Calculated properties

## tetragonal Ni$_3$O$_8$Pb$_2$Zr$_2$ (I4/mmm, #139)
LDA results
density of states within about 0.4 eV of the Fermi level: 0.294 states/eV per atom
largest spin moment on one atom: 0.002 μB

## S$_2$Zr, isolated sheet, +1.5% uniaxial strain along a shortest lattice vector
SCAN results
ionization energy: 6.82 eV